{"compound": "HBr attack on a Zr(OH)3-OZr(OH)3 cluster representing ZrO2 with Zr–O bond rupture in aqueous medium", "system": "extra explicit H2O: 3, etchant: 1 mol/L, preassociated, pathway: metal binds incoming ligand first", "method": "ωB97M-V/C-PCM//B3LYP-D4", "remark": "this method missed its lab check; the change with temperature is unreliable; the metal has fewer neighbors than in many solids, so may react far more easily than its film; the metal may hold too few waters; ωB97M-V's barriers on metals are below measured ones; forms with a further bridge, which can be much lower, were left out", "log10 of the Eyring rate per bond in s⁻¹ (80 °C, 1 mol/L of preassociated etchant)": 3.8}
{"compound": "H3PO4-assisted aqueous-phase reaction Ge(GeH3)(OH)2-GeH3 + H2O (Ge–Ge cleavage, Ge cluster model)", "system": "reactants plus 3 explicit H2O, etchant conc. 1 M, direct non-adduct route", "method": "r2SCAN-D4/SMD//B3LYP-D4", "remark": "this method missed its lab check; the change with temperature is unreliable; ωB97M-V's barriers for Ge and SiGe are far above those from measured etch rates", "log10 of the Eyring rate per bond in s⁻¹ (80 °C, 1 mol/L of etchant)": -7.3, "log10 of the Eyring rate per bond in s⁻¹ (160 °C, 1 mol/L of etchant)": -5.6}
{"compound": "W–O bond cleavage in WO2(OH)-OWO2OH (a cluster model of WO3) by H2O2 in aqueous solution with the reagent's O–O bond left intact", "system": "3 additional explicit water molecules, 1 M etchant, pathway in which the metal first binds the incoming group", "method": "r2SCAN-D4/SMD//B3LYP-D4", "remark": "this method missed its lab check; the change with temperature is unreliable; a lower path may exist; the metal has fewer neighbors than in many solids, so may react far more easily than its film; the metal may hold too few waters; ωB97M-V's barriers on metals are below measured ones; forms with a further bridge, which can be much lower, were left out", "log10 of the Eyring rate per bond in s⁻¹ (80 °C, 1 mol/L of etchant)": 5.3}
{"compound": "water attack facilitated by HF(aq) on the SiN_x model cluster Si(NHSiH3)2F-NHSiH3 with rupture of the Si–N bond", "system": "associative pathway, 3 additional explicit waters, etchant concentration 1 mol/L", "method": "PBE0-D3(BJ)/SMD//B3LYP-D4", "remark": "this method missed its lab check; the change with temperature is unreliable; ωB97M-V's Si-N barriers are far below those from measured etch rates", "log10 of the Eyring rate per bond in s⁻¹ (80 °C, 1 mol/L of etchant)": 2.8}
{"compound": "aqueous cleavage of the Si-O bond of SiF2-O in the ring SiF2O(SiH2O)4 (a cluster model of SiO2) by H3PO4", "system": "associative pathway, 3 additional explicit waters, etchant concentration 1 mol/L", "method": "PBE0-D3(BJ)/SMD//B3LYP-D4", "remark": "this method missed its lab check; the change with temperature is unreliable", "log10 of the Eyring rate per bond in s⁻¹ (80 °C, 1 mol/L of etchant)": 3.7, "log10 of the Eyring rate per bond in s⁻¹ (160 °C, 1 mol/L of etchant)": 3.3}
{"compound": "the aqueous cleavage of the Si-O bond of Si(OH)2F-OSi(OH)3 (a cluster model of SiO2) by F⁻", "system": "3 further explicit waters, etchant at 1 mol/L, associative path", "method": "ωB97M-V/C-PCM//B3LYP-D4", "remark": "this method missed its lab check; the change with temperature is unreliable", "log10 of the Eyring rate per bond in s⁻¹ (80 °C, 1 mol/L of etchant)": 3.9}
{"compound": "aqueous reaction in which the HO2⁻ anion oxidizes the silicon–germanium bond of the SiGe model cluster Si(GeH3)2(OH)-GeH3", "system": "stepwise oxidation mechanism, 3 additional explicit waters, etchant concentration 1 mol/L", "method": "LC-ωPBE-D3(BJ)/SMD//B3LYP-D4", "remark": "this method missed its lab check; the change with temperature is unreliable; ωB97M-V's barriers for Ge and SiGe are far above those from measured etch rates", "log10 of the Eyring rate per bond in s⁻¹ (80 °C, 1 mol/L of etchant)": 4.2}
{"compound": "the aqueous cleavage of the Sn-O bond of Sn(OH)3-OSn(OH)3 (a cluster model of SnO2) by acid hydrolysis with H3O⁺", "system": "2 further explicit waters, etchant at 1 mol/L, hydrolysis", "method": "PBE0-D3(BJ)/SMD//B3LYP-D4", "remark": "this method missed its lab check; the change with temperature is unreliable; the metal has fewer neighbors than in many solids, so may react far more easily than its film; the metal may hold too few waters; ωB97M-V's barriers on metals are below measured ones; forms with a further bridge, which can be much lower, were left out", "log10 of the Eyring rate per bond in s⁻¹ (80 °C, 1 mol/L of etchant)": 5.2, "log10 of the Eyring rate per bond in s⁻¹ (160 °C, 1 mol/L of etchant)": 6.5}
{"compound": "water attack on the SiN_x model cluster Si(NH2)3-NHSi(NH2)3 in the aqueous phase with rupture of the Si–N bond", "system": "associative mechanism, in pure water, 3 extra water molecules treated explicitly", "method": "PBE0-D3(BJ)/SMD//B3LYP-D4", "remark": "this method missed its lab check; the change with temperature is unreliable; ωB97M-V's Si-N barriers are far below those from measured etch rates", "log10 of the Eyring rate per bond in s⁻¹ (80 °C, in pure water)": 1.9, "log10 of the Eyring rate per bond in s⁻¹ (160 °C, in pure water)": 2.2}
{"compound": "the aqueous cleavage of the Si-N bond of Si(OH)3-NH2 (a cluster model of silicon nitride) by water", "system": "3 further explicit waters, in pure water, associative path", "method": "r2SCAN-D4/SMD//B3LYP-D4", "remark": "this method missed its lab check; the change with temperature is unreliable; ωB97M-V's Si-N barriers are far below those from measured etch rates", "log10 of the Eyring rate per bond in s⁻¹ (80 °C, in pure water)": 6.1, "log10 of the Eyring rate per bond in s⁻¹ (160 °C, in pure water)": 5.7}
{"compound": "Si–O bond cleavage in Si(OSiH3)2(OH)-OSiH3 (a cluster model of SiO2) by H2O2 in aqueous solution with the reagent's O–O bond left intact", "system": "associative pathway, 3 additional explicit waters, etchant concentration 1 mol/L", "method": "LC-ωPBE-D3(BJ)/SMD//B3LYP-D4", "remark": "this method missed its lab check; the change with temperature is unreliable", "log10 of the Eyring rate per bond in s⁻¹ (80 °C, 1 mol/L of etchant)": -2.5}
{"compound": "Ge–O bond cleavage in GeH2(SiH3)-OH (a cluster model of SiGe) by H2O2 in aqueous solution with the reagent's O–O bond left intact", "system": "associative pathway, 3 additional explicit waters, etchant concentration 1 mol/L", "method": "ωB97M-V/C-PCM//B3LYP-D4", "remark": "this method missed its lab check; the change with temperature is unreliable", "log10 of the Eyring rate per bond in s⁻¹ (80 °C, 1 mol/L of etchant)": -3.0}
{"compound": "aqueous cleavage of the Si-O bond of Si(C3H7)(OH)2-OSiH3 (a cluster model of a low-k film or a silane's monolayer) by HF", "system": "associative pathway, 3 additional explicit waters, etchant concentration 1 mol/L", "method": "ωB97M-V/C-PCM//B3LYP-D4", "remark": "this method missed its lab check; the change with temperature is unreliable", "log10 of the Eyring rate per bond in s⁻¹ (80 °C, 1 mol/L of etchant)": 0.3}
{"compound": "Sn–O bond cleavage in Sn(OH)2F-OSn(OH)3 (a cluster model of SnO2) by HF together with H3O⁺ in aqueous solution", "system": "extra explicit H2O: 3, etchant: 1 mol/L, preassociated, pathway: metal binds incoming ligand first", "method": "LC-ωPBE-D3(BJ)/SMD//B3LYP-D4", "remark": "this method missed its lab check; the change with temperature is unreliable; the metal has fewer neighbors than in many solids, so may react far more easily than its film; the metal may hold too few waters; ωB97M-V's barriers on metals are below measured ones; forms with a further bridge, which can be much lower, were left out", "log10 of the Eyring rate per bond in s⁻¹ (80 °C, 1 mol/L of preassociated etchant)": 3.1}
{"compound": "H3PO4 attack on a Si(OH)2F-OSiH3 cluster representing SiO2 with Si–O bond rupture in aqueous medium", "system": "associative pathway, 3 additional explicit waters, etchant concentration 1 mol/L", "method": "LC-ωPBE-D3(BJ)/SMD//B3LYP-D4", "remark": "this method missed its lab check; the change with temperature is unreliable", "log10 of the Eyring rate per bond in s⁻¹ (80 °C, 1 mol/L of etchant)": 0.8, "log10 of the Eyring rate per bond in s⁻¹ (160 °C, 1 mol/L of etchant)": 1.0}
{"compound": "aqueous-phase hydrolysis of the Si–O linkage in Si(CH3)3-OSiH3, a cluster mimicking a low-dielectric-constant organosilicate, with the assistance of NH3", "system": "reactants plus 3 explicit H2O, etchant conc. 1 M, direct non-adduct route", "method": "PBE0-D3(BJ)/SMD//B3LYP-D4", "remark": "this method missed its lab check; the change with temperature is unreliable", "log10 of the Eyring rate per bond in s⁻¹ (80 °C, 1 mol/L of etchant)": -3.0}